Computed values

When Sc2TeI4 (Im-3m) is calculated with r²SCAN+rVV10, the magnetization M is 0.00 μ_B/atom.
When hexagonal Zr₃₅La (P-6m2) is calculated with PBEsol, the magnetization M is 0.00 μ_B/atom.
We ran r2SCAN on monoclinic Rh₂Pd₂CsO₈ (C2/m) and found that its magnetization M is 0.00 μ_B/atom.
When wurtzite AlAs is calculated with HSE06, the magnetization M is 0.00 μ_B/atom.
When trigonal In₁₉P₁₄Te₇ (P31m) is calculated with r²SCAN+rVV10, the magnetization M is 0.00 μ_B/atom.
When rhombohedral Li₃Ge (R-3m) is calculated with r2SCAN, the magnetization M is 0.00 μ_B/atom.
We ran r²SCAN+rVV10 on monoclinic ordered Mg₀.₅Zn₀.₅BeSe₁.₅S₀.₅ (Pm) and found that its magnetization M is 0.00 μ_B/atom.
We ran r²SCAN+rVV10 on wurtzite BeTe and found that its magnetization M is 0.00 μ_B/atom.
When cubic IrBa₂O₆ (Fm-3m) is calculated with r2SCAN, the magnetization M is 0.09 μ_B/atom.
When orthorhombic Rh₂Y₅Te₂ (Cmce) is calculated with r²SCAN+rVV10 (remark: the magnetic order is undecided), the magnetization M is 0.11 μ_B/atom.
When hexagonal NiZnBa₂O₅ (P-62m) is calculated with r²SCAN+U, the magnetization M is 0.00 μ_B/atom.
We ran r²SCAN0 on triclinic Pd₇Zn₆PbF₄₂ (P1) (remark: the magnetic order is undecided) and found that its magnetization M is 0.04 μ_B/atom.